DFT results

the gas-phase reaction Si(CH3)2(N(CH3)2)2 + Si(NH2)4 → Si(CH3)2(NH2)(N(CH3)2) + Si(NH2)3(N(CH3)2) (second reactant: a molecular model of an amino group; surface modeled: silicon nitride) was studied in ωB97X-D3(BJ), where its entropy of reaction at 298 K and 1 bar equals 21.4 J/(mol K) and its ZPE correction to ΔH_rxn equals -0.7 kJ/mol.

Within r²SCAN, an O atom (neighbours Zn at 1.98 Å (which has 4 O), In at 2.17 Å (5 O), In at 2.19 Å (5 O), In at 2.47 Å (6 O); 2.48 Å from the defect) at interstitial H (charge 0; as H on metal; nearest metals Zn at 1.7 Å, In at 2.2 Å, In at 2.8 Å, In at 3.0 Å and Ga at 3.2 Å) in amorphous In-Ga-Zn-O (In:Ga:Zn = 10:1:1) (remark: a learned potential made the glass; the structure isn't a minimum in HSE06; this form is never the stable one in HSE06) is found to have a one-third of the trace of the ¹⁷O hyperfine tensor of -28.7 MHz, a smallest-magnitude principal value of the ¹⁷O hyperfine tensor of -9.6 MHz, an intermediate-magnitude principal component of the oxygen-17 hyperfine interaction of -9.8 MHz and a principal ¹⁷O HFCC (largest in magnitude) of -66.7 MHz.

Within r2SCAN (VASP), hafnium replacing silicon at the intrinsic stacking fault on the (111) plane in Si (Fd-3m, cubic) (q = 0) is found to have a relaxation volume Ω_rel in the bulk-like region distant from the fault of 14.6 Å^3.

Within r2SCAN+rVV10, the reaction CoCp(CO)2 → C7H4CoO2* + H* (by C-H scission; CoCp(CO)2 = dicarbonyl(cyclopentadienyl)cobalt) at a full inhibitor layer of (dimethylamino)trimethylsilane (bound by SiMe3(NMe2) → SiC5H14N* + ½ H2; 1.9 per nm²) on bare Ru(0001) (1.57 nm² cell) (remark: not checked against measurements; the inhibitors move aside, over an unknown barrier) is found to have a reaction energy to the adsorbed products, relative to the separated reactants of -2.04 eV.

inward diffusion of B at the Mo(110) surface (1.8 B atoms/nm², from its most stable site up to 2.15 Å deep to that 2.15 to 4.3 Å deep) was studied in BEEF-vdW on rescaled rev-vdW-DF2 geometries (remark: not checked against measurements), where its overall energy barrier without zero-point correction equals 1.73 eV.

rock-salt LuS (Fm-3m) ((001) top surface, current along [110], single crystal with fully diffuse surfaces) was studied in r2SCAN + a Boltzmann size-effect model (remark: not checked against measurements; its bulk resistivity comes from a calculation that missed its lab check; the phonons aren't converged), where its 295 K resistivity of a square nanowire, 5 nm × 5 nm cross-section equals 44.7 micro-ohm cm, its 295 K resistivity of a square nanowire, 10 nm × 10 nm cross-section equals 34.8 micro-ohm cm and its 295 K resistivity of a square nanowire, 20 nm × 20 nm cross-section equals 30.2 micro-ohm cm.

an O vacancy near the interface of amorphous SiO2 on amorphous InGaZnO4 (1.6 Å into the amorphous SiO2 from interface 1, at a site bonded to 2 Si + 1 Zn, Fermi level at the VBM of amorphous InGaZnO4, against O2 molecules) was studied in r²SCAN (remark: one site in one model; a nearby site is lower; a lower state of another sort isn't counted; not checked against measurements), where its formation energy (q = +1) equals 5.34 eV.

An O atom (neighbours Ga at 1.87 Å (which has 4 O), Zn at 1.95 Å (4 O), Zn at 2.03 Å (5 O), Zn at 2.20 Å (5 O); 3.74 Å from the defect) at an O vacancy (charge +2; the missing O was bonded to 1 In, 1 Ga and 1 Zn; nearest metals Ga at 1.9 Å, In at 2.1 Å, Zn at 2.3 Å, Zn at 3.2 Å and Zn at 3.3 Å) in amorphous In-Ga-Zn-O (In:Ga:Zn = 1:1:4) was studied in LAK on r2SCAN geometries (remark: such values missed their lab check; a learned potential made the glass; includes a lasting rearrangement of the glass), where its ¹⁷O quadrupole coupling constant (C_Q) equals 0.94 MHz and its η (EFG) equals 0.64.